1. ordered Sn$_{0.5}$Si$_{0.5}$O$_2$(100) slab in I$\bar{4}$, no. 82, film 7.9 angstroms in thickness: GGA-PBEsol electron affinity 5.41 eV
2. CsInI2(10-10) in No. 164, film thickness 4.5 Å: HSE06@PBE electron affinity 2.54 eV